DFT results

When substitutional Ga solute on the Al site at the (0001) deformation fault (I2) in aluminum nitride AlN [P6₃mc, no. 186] (charge state 0) is calculated with PBEsol on r²SCAN geometries (remark: not checked against measurements), the segregation energy at the site closest to the fault plane (negative = bound) is -0.073 eV.
When Si-O bond breaking by HF + H₃O⁺ (aqueous, SiO_xN_y cluster model Si(NH₂)₂(OH)-OSiH₃) (microsolvated by 3 additional H2O, c(preassociated etchant) = 1 mol/L, associative path) is calculated with LC-ωPBE-D3(BJ)/SMD//B3LYP-D4 (remark: this method missed its lab check), the Int3 adduct free energy vs. free reactants (25 °C) is -111.0 kJ mol⁻¹, the Gibbs free energy of the fourth intermediate (adduct) relative to the separated reactants at 25 °C is -81.7 kJ mol⁻¹, the ΔG for forming the fifth intermediate, an adduct, from the separate reactants at 25 °C is -86.8 kJ mol⁻¹, the Gibbs energy of the sixth activated complex (Si-O cleavage) minus the summed Gibbs energies of the isolated reactants at 25 °C is -69.4 kJ mol⁻¹ and the relative free energy of the product complex (PC) at 25 °C, with the sum of the isolated reactants set to zero is -99.8 kJ mol⁻¹.
We ran HSE06 on r²SCAN+rVV10 geometries on rock salt AlN with Ca on 12.5% of the cation sites and Hf on 12.5% of the cation sites (stress-free, one quasi-random Al36Ca6Hf6N48 cell) (remark: the same calculation in r2SCAN+rVV10 missed its lab check) and found that its total energy difference with respect to the wurtzite phase is 248.7 meV per formula unit.
When MoSi2-type Au₂Al (r2SCAN-optimized geometry) is calculated with r²SCAN + Boltzmann transport with a constant mean free path (remark: this method missed its lab check; the lattice has imaginary phonons at 295 K in one or more functionals), the effective carrier density derived from the magnitude of the averaged Hall coefficient at 295 K is 3.56 ×10²² cm⁻³ and the Hall mobility at 295 K divided by the mean free path in nm is 1.58 cm²/(V s).
We ran HSE06 on r²SCAN+rVV10 geometries on polar orthorhombic (Pca21) HfO2 with La on 12.5% of the cation sites and F on 6.25% of the anion sites (stress-free, one quasi-random Hf28La4O60F4 cell, uniform polarization reversal through the tetragonal structure) (remark: the tetragonal structure is distorted) and found that its calculated band gap (at the transition state) is 5.91 eV.
We ran rev-vdW-DF2 on the CH₃CH₂C(O)CHCHCCHCH adsorbate on Mo(110) and found that its Bader charge on the adsorbate (net) is -2.29 e, its Δφ on adsorption at 1.12 nm² per adsorbate is -0.62 eV and its highest harmonic wavenumber of the adsorbate is 3020 1/cm.
We ran r²SCAN-D4//ωB97X-D3(BJ) on the gas-phase dissociative ionization e⁻ + RuCpH → RuCp + H⁺ + 2 e⁻ (remark: not checked against measurements) and found that its thermochemical reaction threshold ΔE(0 K) is 16.85 eV.
When the gas-phase ion-pair formation e⁻ + InH2Ph → InHPh⁺ + H⁻ + e⁻ is calculated with r²SCAN-D4//ωB97X-D3(BJ) (remark: not checked against measurements), the thermochemical reaction threshold ΔE(0 K) is 8.44 eV.
We ran HSE06 on interstitial H near the interface of monoclinic HfO2(001) on amorphous SiO2 (1.6 Å into the amorphous SiO2 from interface 1, bonded to 1 O at charge +1, bonded to 1 Si at charge -1) (remark: one site in one model; a metastable level; includes a wider rearrangement of the stack; the H stays a proton, with its electrons on the stack's own atoms; this method missed its lab check) and found that its (+1/0) charge transition level above the VBM of monoclinic HfO₂ is 5.48 eV, its E_CBM(monoclinic HfO₂) − ε(+1/0) is 0.20 eV, its trap energy E_T − E_V for the +1/0 transition, with respect to the a-SiO₂ valence band is 6.03 eV, its (+1/0) charge transition level below the CBM of amorphous SiO₂ is 1.45 eV, its (0/-1) charge transition level above the VBM of monoclinic HfO₂ is 3.17 eV and its E_CBM(monoclinic HfO₂) − ε(0/-1) is 2.51 eV.
We ran r²SCAN+rVV10 on N-covered Cu(111) at a coverage of 4.6 N atoms/nm², starting from the clean surface (0.66 nm² surface cell) (remark: a rebuilt layer, which a real surface needn't reach; this method missed its lab check on level shifts) and found that its electron work function is 5.20 eV and its change in surface work function compared with the surface before modification is 0.25 eV.
When rock-salt MgO with 4 Ca for Mg in 16 formula units (one quasi-random cell, stress-free, space group P1, pseudocubic axes a ≤ b ≤ c) is calculated with PBEsol on r²SCAN+rVV10 geometries (remark: not checked against measurements), the average oxygen Born charge along a is -2.09 e, the site-averaged b-axis Born effective charge of oxygen is -2.09 e and the ⟨Z*_cc⟩ of O is -2.11 e.
When electron-impact dissociative attachment of AlH₂(NCO) gas forming AlH(NCO) and H⁻ is calculated with CCSD(T)//ωB97X-D3(BJ) (remark: not checked against measurements), the thermochemical reaction threshold ΔE(0 K) is 2.89 eV.
We ran r2SCAN on wurtzite AlN with Sc on 33.3% of the cation sites, with the dopants filling whole columns along c (stress-free, Al32Sc16N48 cell) and found that its a lattice parameter is 3.262 angstrom and its c is 5.023 angstrom.
We ran dielectric-dependent r²SCAN hybrid on r²SCAN geometries on Al_Ga at an (a+c)-type threading mixed dislocation in gallium nitride GaN [P6₃mc, no. 186] (b = (1/3)⟨11-23⟩, u = [0001], gliding on (11̄00), lowest-energy core of those found, linear defect density 1/(10.4 Å)) (remark: the same calculation in r2SCAN missed its lab check in Si; may not be converged with the cell's size) and found that its dislocation binding energy of the defect with charge 0, positive if attractive is 0.14 eV.
We ran rev-vdW-DF2 on substitutional Pt at a top-layer Al site of the Al/Ni-terminated NiAl(110) surface and found that its signed vertical distance of Pt above the clean slab's top atoms is -0.10 angstrom, its distance of Pt from the ideal lattice position is 0.10 angstrom, its Pt–Ni nearest-neighbour distance is 2.59 angstrom, its Pt–Al nearest-neighbour distance is 2.73 angstrom, its QTAIM charge of Pt is -1.10 e and its largest atomic displacement in the host lattice is 0.15 angstrom.
We ran ωB97M(2)//PBE0-D3(BJ) on the gas-phase reaction Sb(OiPr)3 + NH3 → Sb(NH2)(OiPr)2 + iPrOH (remark: not checked against measurements) and found that its heat of reaction at 298 K (ΔH, negative if exothermic) is 38.0 kJ mol⁻¹.
When the Pd-Hg compound PdHg [P2₁3, no. 198] (r2SCAN-optimized geometry) is calculated with LAK + Boltzmann transport with a constant mean free path (remark: the same calculation in r2SCAN missed its lab check), the ordinary Hall coefficient R_0 in the weak-field limit at 295 K (negative for electron-like carriers) is -1.78 ×10⁻¹⁰ m³/C.
When interstitial copper diffusion in bixbyite In₂O₃ (path: the lowest for long-range travel, charge +2) is calculated with r2SCAN (remark: a rival form or path lies close; not checked against measurements), the activation volume for migration (positive when the barrier increases with pressure) is 4.9 Å3.
We ran HSE06 on r²SCAN geometries on an O atom (bonded to 2 In and 1 Ga; 3.48 Å from the defect) at interstitial H (charge -1; as H on metal; nearest metals Ga at 1.5 Å, Zn at 2.3 Å, Ga at 2.5 Å, Ga at 2.9 Å and Zn at 3.0 Å) in a-InGaZnO₄ (remark: such values missed their lab check; a learned potential made the glass; the structure isn't a minimum in HSE06; usually not the lowest form at this charge) and found that its C_Q(¹⁷O) is 1.95 MHz.
When the lanthanum indium silicide La₂InSi₂ [Pbam, no. 55] (geometry optimized at the r²SCAN level, axis convention c < a < b) is calculated with r²SCAN with spin–orbit coupling + Boltzmann transport with a constant mean free path (remark: the same calculation in r2SCAN missed its lab check; so anisotropic that a polycrystal's value can lie far from the mean), the effective carrier density derived from the magnitude of the averaged Hall coefficient at 295 K is 0.509 ×10²² cm⁻³ and the Hall mobility at 295 K divided by the mean free path in nm is 3.70 cm²/(V s).
We ran rev-vdW-DF2//r²SCAN+rVV10 on the reaction OH* + iPrOH → OiPr* + H2O (iPrOH = isopropanol) on methylated amorphous SiO2 (a model of SiOCH), with 2.8 Si-CH3 and 1.4 OH per nm² (1.45 nm² cell) (remark: r2SCAN+rVV10 missed its lab check on barriers; one patch of a glass that a learned potential made; the slab may have a lower form) and found that its E_TS − E_IS, with the adsorbed state as initial state (IS) is 1.33 eV and its saddle-point energy relative to the isolated reactants is 0.54 eV.
We ran LDA on r²SCAN+rVV10 geometries on a wurtzite-phase Al₀.₆₇Sc₀.₃₃N(0001) layer between two platinum (111) contacts held at the same potential (8 cation planes thick, ordered alloy with zigzag chains of the rarer cation, fcc Pt strained to fit the film, abrupt single-domain model, with 1/3 H added for each outermost cation at its top interface, polarized away from the top interface) (remark: not checked against measurements) and found that its change in electron barrier height at the top interface relative to the stoichiometric interface is 0.16 eV.
We ran PBEsol on r²SCAN+rVV10 geometries on a short-circuited thin-film capacitor of (001)-oriented P4mm PbTiO₃ contacted by the SrO planes of two SrRuO₃(001) electrodes (17 cation planes thick, ending in TiO2, cubic perovskite SrRuO3 strained to fit the film, abrupt single-domain model, with Hf in place of all the outermost cations at its top interface, at the bottom electrode) (remark: the same calculation in r2SCAN+rVV10 missed its lab check; sensitive to spin; a band edge is near the Fermi level in r2SCAN+rVV10, so carriers may spill into the film; carriers spilled into the film in r2SCAN+rVV10, so barriers and fields reflect a pinned band edge, not the interface; includes any change in the interface's bonding) and found that its change in electron Schottky barrier height on polarization reversal (P away from minus toward the electrode) is 1.64 eV.
When the gas-phase reaction Hf(NMe2)3(SH) → Hf(NMe2)3 + SH is calculated with a collision-limit estimate on ωB97M-V//PBE0-D3(BJ) (remark: not checked against measurements), the log10 of the upper-bound first-order rate constant (s⁻¹) in the high-pressure limit at 200 °C is -29.7, the log10 of the upper-bound first-order rate constant (s⁻¹) in the high-pressure limit at 300 °C is -21.5 and the log10 of the upper-bound first-order rate constant (s⁻¹) in the high-pressure limit at 400 °C is -15.7.
We ran HSE06 on molybdenum at the tantalum position in B-Ta₂O₅ [C2/c, no. 15] (remark: not converged with the cell's size; less sure for a partly filled d or f shell; a charge may not be stable; the host's gap is unsure) and found that its E(3-/2-) - E_VBM is 4.70 eV and its E_CBM - E(3-/2-) is 0.06 eV.
We ran rev-vdW-DF2 on P on As's site in free-standing monolayer arsenene (buckled honeycomb) (remark: not checked against measurements) and found that its formation energy when neutral (from black P and solid As) is 0.08 eV and its formation energy when neutral (with As from the monolayer itself and the rest from the elements) is 0.20 eV.
We ran CCSD(T)//PBE0-D3(BJ) on the gas-phase reaction Nb(NtBu)(NMe2)3 → Nb(NtBu)H(NMe2)2 + MeN=CH2 (remark: not checked against measurements) and found that its heat of reaction at 298 K (ΔH, negative if exothermic) is 177.6 kJ mol⁻¹.
We ran r2SCAN on a Zn atom (bonded to 3 O; to 4 O without the defect; 1.67 Å from the defect) at an O vacancy (charge 0; the missing O was bonded to 1 Ga and 2 Zn; nearest metals Ga at 1.6 Å, Zn at 1.7 Å, Zn at 1.7 Å, Zn at 3.0 Å and Zn at 3.2 Å) in amorphous indium gallium zinc oxide with an atomic ratio of In:Ga:Zn = 5:1:3 (remark: such values missed their lab check; a learned potential made the glass) and found that its ⁶⁷Zn NMR quadrupolar coupling parameter C_Q is -13.6 MHz and its quadrupole asymmetry parameter η is 0.51.
We ran ωB97M-V//ωB97X-D3(BJ) on the ion-pair process e⁻ + BH(PH₃) → [BH]⁻ + [PH₃]⁺ + e⁻ (gas phase) (remark: not checked against measurements) and found that its thermochemical reaction threshold ΔE(0 K) is 10.43 eV.
We ran BEEF-vdW on rev-vdW-DF2 geometries on an ordered monolayer of the carboxylic acid C13H10O2 (R-COOH → RCOO* + ½ H2, R = biphenyl-4-yl) on bare Ru(0001) surface (remark: not checked against measurements; a small difference, which magnifies errors) and found that its differential reaction energy per molecule from 3.17 to 3.97 molecules/nm² (negative = favorable) is -2.1 eV and its differential reaction energy per molecule from 3.97 to 4.54 molecules/nm² (negative = favorable) is -0.6 eV.
We ran ωB97M-V//ωB97X-D3(BJ) on the reaction TaF⁺(g) → Ta⁺(g) + F(g) (remark: not checked against measurements; includes a large, rough spin-orbit shift; an atom's spin-orbit lowering may be too small) and found that its D(0 K) is 5.88 eV.
We ran LAK on r²SCAN geometries on a Ga atom (neighbours O at 1.82, 1.84 and 1.88 Å; nearest metal Ga at 2.85 Å; 1.9 Å from the defect) with the most spin in its sphere at an O vacancy (charge +1; the missing O was bonded to 3 Ga; nearest metals Ga at 1.7 Å, Ga at 1.9 Å, Ga at 2.2 Å, Ga at 3.4 Å and Ga at 3.5 Å) in amorphous indium gallium zinc oxide with an atomic ratio of In:Ga:Zn = 1:3:2 (remark: a learned potential made the glass; this form is never the stable one in HSE06) and found that its s-like net spin within the atom's PAW radius is 0.077 electrons, its l = 1 projected spin population in the atom's PAW augmentation sphere is 0.097 electrons and its local d spin magnetization in the PAW sphere is 0.007 electrons.